[r2SCAN with spin-orbit coupling] AgAsSe (Pnma): energy gap at the r²SCAN level with spin–orbit interaction = 0.00 eV